HfWO4 in No. 129 ((001) in-plane biaxial strain of -1%) was studied in PET-OMat-S (machine-learned potential), where its atomic volume equals 10.6 A^3/atom.